Calculated properties

rhombohedral Mn3(BO3)2 (space group R-3, no. 148)
functional: r2SCAN+U
magnetic moment: 0.00 Bohr magnetons per atom

LuBiSe3 (space group P21/m)
functional: r2SCAN+rVV10
volumetric mass density: 7.16 g/cm^3
decomposition energy (negative if stable): 20 meV per atom
cohesive energy of the solid: 4.29 eV atom⁻¹

LiZnP (space group F-43m)
functional: HSEsol
calculated band gap: 1.78 eV
experiment: band gap 2.04 eV (half-Heusler)

HgIrTe2Cl (space group Pc)
functional: r2SCAN+rVV10
volumetric mass density: 9.47 g/cm^3
cohesive energy of the solid: 3.40 eV atom⁻¹